crystal & space group & system & functional & distance from the H atom to its nearest neighbour, N (charge -2) [Å] & displacement of the H atom from the lattice site (charge -2) [Å] \\
\hline
BN & F$\bar{4}$3m & substitutional H on the N site & HSE06 & 1.04 & 1.94 \\